First-principles data

- low-density a-InGaZnO4 (ρ = 5.24 g/cm³), O atom (of a hydroxyl; neighbours In at 2.12 Å (which has 6 O), In at 2.22 Å (5 O); H at 0.974 Å; 0.97 Å from the defect) at interstitial H (charge -1; as a hydroxyl; nearest metals In at 2.4 Å, In at 2.5 Å, Zn at 2.6 Å, Zn at 2.8 Å and Ga at 3.1 Å): DFT (r2SCAN) (remark: not checked against measurements; a learned potential made the glass; metals trap two of the electrons, and in HSE06 such forms are almost never as stable as charge +1; includes a lasting rearrangement of the glass; without the cell's charged background, about 0.2 eV higher per unit of positive charge; with the core hole its sign may differ) initial-state O 1s core-level binding energy shift relative to the O average in the defect-free film 0.02 eV, change in the atom's initial-state O 1s binding energy on introducing the defect 0.19 eV
- amorphous indium gallium zinc oxide with an atomic ratio of In:Ga:Zn = 2:1:2, O atom (bonded to 2 In, 1 Ga and 1 Zn; 3.88 Å from the defect) at interstitial H (charge +1; as a hydroxyl; nearest metals Zn at 2.4 Å, In at 2.5 Å, Ga at 2.5 Å, Ga at 2.5 Å and Zn at 2.6 Å): DFT (r2SCAN) (remark: not checked against measurements; a learned potential made the glass; without the cell's charged background, about 0.2 eV higher per unit of positive charge; with the core hole its sign may differ) initial-state O 1s core-level binding energy shift relative to the O average in the defect-free film -0.61 eV, change in the atom's initial-state O 1s binding energy on introducing the defect 0.07 eV
- amorphous oxide of In and Ga in the atomic ratio 3:1, O atom (bonded to 1 In and 2 Ga; 3.41 Å from the defect) at an O vacancy holding two H (charge 0; as two H on metals; the missing O was bonded to 1 In and 2 Ga; nearest metals Ga at 1.9 Å, Ga at 2.0 Å, In at 2.3 Å, In at 3.2 Å and Ga at 3.2 Å): DFT (r2SCAN) (remark: not checked against measurements; a learned potential made the glass; with the core hole its sign may differ) initial-state O 1s core-level binding energy shift relative to the O average in the defect-free film -0.35 eV, change in the atom's initial-state O 1s binding energy on introducing the defect -0.06 eV
- amorphous In-Ga-Zn oxide (In:Ga:Zn = 4:1:1), O atom (bonded to 4 In; 2.54 Å from the defect) (the lower in shift of 2 such) at interstitial H (charge -1; as H on metal; nearest metals In at 1.7 Å, In at 2.1 Å, In at 3.1 Å, Ga at 3.2 Å and Ga at 3.4 Å): DFT (r2SCAN) (remark: not checked against measurements; a learned potential made the glass; usually not the lowest form at this charge; without the cell's charged background, about 0.2 eV higher per unit of positive charge; with the core hole its sign may differ) initial-state O 1s core-level binding energy shift relative to the O average in the defect-free film 0.24 eV, change in the atom's initial-state O 1s binding energy on introducing the defect -0.14 eV
- amorphous Ga2O3 (a-Ga2O3), O atom (of a hydroxyl; neighbours Ga at 1.86 Å (which has 4 O), Ga at 1.96 Å (5 O); H at 0.994 Å; 0.99 Å from the defect) at interstitial H (charge +1; as a hydroxyl; nearest metals Ga at 2.4 Å, Ga at 2.5 Å, Ga at 2.6 Å, Ga at 2.7 Å and Ga at 3.2 Å): DFT (r2SCAN) (remark: not checked against measurements; a learned potential made the glass; without the cell's charged background, about 0.2 eV higher per unit of positive charge; with the core hole its sign may differ) initial-state O 1s core-level binding energy shift relative to the O average in the defect-free film 0.93 eV, change in the atom's initial-state O 1s binding energy on introducing the defect 0.96 eV
- amorphous In-Ga-Zn oxide (In:Ga:Zn = 3:1:2), O atom (bonded to 2 In and 1 Zn; 3.65 Å from the defect) at interstitial H (charge +1; as a hydroxyl; nearest metals In at 2.6 Å, In at 2.6 Å, In at 2.7 Å, In at 3.1 Å and In at 3.3 Å): DFT (r2SCAN) (remark: not checked against measurements; a learned potential made the glass; without the cell's charged background, about 0.2 eV higher per unit of positive charge; with the core hole its sign may differ) initial-state O 1s core-level binding energy shift relative to the O average in the defect-free film -0.31 eV, change in the atom's initial-state O 1s binding energy on introducing the defect -0.02 eV